{"formula": "a-La2Si2O7", "case": "reaction La-O + HBr → La-Br + H-O of one molecule with one La-O bond, at one 2.64 Å bond picked as typical, with the attacked La bonded to 8 O, and the leaving O to 1 Si and 3 La at angles of 94°, 98° and 113° to the bond", "xc": "rev-vdW-DF2 on r²SCAN+rVV10 geometries", "remark": "the same calculation in r2SCAN+rVV10 missed its lab check on reaction energies; a learned potential made the glass; other bonds change too; the search is unsure in glasses with a metal; the molecule falls apart with no barrier; the attacked bond doesn't fully break", "energy of the product minus that of the free molecule plus the empty glass [eV]": 0.23}
{"formula": "HfO2(001) (monoclinic, hydroxylated, 7.6 bridging OH/nm²)", "case": "band of the bend of OH bonded to two Hf (the lower in wavenumber of 2 such; 3 modes per cell) at the reacting site before the step O-H* + O-MoO2Cl* → (O)2MoO2* + HCl (earlier: MoO2Cl2 binds at O-H and loses Cl as HCl), 1.1 nm² cell", "xc": "r²SCAN+rVV10", "remark": "not checked against measurements", "per-cell infrared absorption intensity for light polarized normal to the surface [km/mol]": 19}
{"formula": "W(110) (clean surface)", "case": "C atom (bonded to 3 H and C; C-C 1.52 Å) of intact adsorbed AlEt3, coverage 0.88 per nm²", "xc": "r²SCAN on r²SCAN+rVV10 geometries", "remark": "at best metastable, as a reacted form is lower", "ground-state Bader charge of C [e]": -0.01, "atoms-in-molecules (AIM) charge on C with the core vacancy present and its charge counted [e]": -1.11, "screening electrons gained by the adsorbate with the core hole (Bader count, which overstates charge transfer)": 0.51}
{"formula": "reaction Pt(CH3)2(cod)* → Pt(cyclo[CH2CH2CHCHCH2CHCHCH])(CH3)2* + H* on Pt(111)", "case": "cod: 1,5-cyclooctadiene", "xc": "optB88-vdW//rev-vdW-DF2", "remark": "the same calculation in rev-vdW-DF2 missed its lab check; it probably has a faster way to split", "forward barrier Ea,fwd, referenced to the adsorbed reactant [eV]": 0.49, "transition-state energy relative to the gas-phase reactant [eV]": -1.70}
{"formula": "(2×2)-O/Ru(0001) (0.25 ML, hcp hollow)", "case": "I atom (bonded to H, and to Ru of the surface) of intact adsorbed HI, coverage 0.99 per nm²", "xc": "PBEsol ΔSCF on r²SCAN+rVV10 geometries", "remark": "its lab check passed, but had no case like this; at best metastable, as a reacted form is lower", "I 3d5/2 binding energy (referenced to the Fermi level, calibrated to one measured line) [eV]": 620.68}
{"formula": "amorphous Ga-Zn-O with Ga:Zn = 5:1", "case": "H atom (neighbours Ga at 1.57 Å (which has 3 O), Ga at 2.18 Å (4 O); nearest O at 2.48 and 2.58 Å) at an O vacancy holding two H (charge +2; as one H on metal and a hydroxyl; the missing O was bonded to 2 Ga and 1 Zn; nearest metals Ga at 1.8 Å, Ga at 2.1 Å, Zn at 2.5 Å, Ga at 2.9 Å and Ga at 3.1 Å)", "xc": "LAK on r²SCAN geometries", "remark": "such values missed their lab check, which had only other elements; a learned potential made the glass", "²H quadrupole coupling constant C_Q [MHz]": 0.089, "quadrupolar asymmetry parameter ηQ": 0.03}
{"formula": "the reaction Rh(CH2CHCHCH2)(Cp)* → Rh(CH2CHCCH2)(Cp)* + H* on Rh(211) precovered with 1.7 (Cp) per nm²", "case": "1.78 nm² cell", "xc": "harmonic transition-state theory on optB88-vdW//rev-vdW-DF2", "remark": "the same calculation in rev-vdW-DF2 missed its lab check on clean surfaces' barriers; the layer rearranges into a higher form than its reference, and a lower one may exist; the search may have missed a lower arrangement of the layer; may be too fast, as any rise to the separated fragments isn't counted", "log10 of the forward rate constant in s⁻¹ at 200 °C": 5.3, "log10 of the forward rate constant in s⁻¹ at 300 °C": 6.5, "log10 of the forward rate constant in s⁻¹ at 400 °C": 7.4, "log₁₀ of the reaction probability per gas-surface collision at 300 °C, without blocking by the layer": 0.0}
{"formula": "a-In–Ga–Zn–O with cation ratio In:Ga:Zn = 4:2:3", "case": "Ga atom (bonded to 4 O; 3.92 Å from the defect) at an O vacancy with one H 2.8 Å away (charge -1; as H on metal; the missing O was bonded to 3 In; the metals nearest to the vacant site are In at 1.9 Å, In at 2.0 Å, In at 2.5 Å, In at 3.1 Å and In at 3.2 Å)", "xc": "HSE06 on r²SCAN geometries", "remark": "such values missed their lab check; a learned potential made the glass; metals trap two of the electrons, and in HSE06 such forms are almost never as stable as charge +1", "⁷¹Ga quadrupolar coupling constant C_Q [MHz]": 18.3}